DFT results

## Cu0.746Al0.254 in Fm-3m, random alloy
r²SCAN results
E_f: -0.1 eV atom⁻¹

## wurtzite GaN, B–Ga defect pair (B_Ga–Gaᵢ)
HSE results
remark: B_Ga–Ga_i(+3) has rearranged away from the named sites
total magnetic moment in charge state +3: 0 μB